First-principles data

ωB97X-D3(BJ) predicts that the transition state for the gas-phase silylation reaction Nb(CH3O)5 + Si2H6 → Nb(CH3O)4(SiH3) + SiH3OCH3 (on the singlet potential energy surface) has a magnitude of the imaginary vibrational frequency of 211 cm-1, a d(Nb–H) of the additional bond between the reactants of 2.28 Å, a Mayer bond order of the additional Nb–H bond between the two reactants of 0.19 and a sum of Hirshfeld atomic charges Σq over the fragment from reactant 1 of 0.26 e.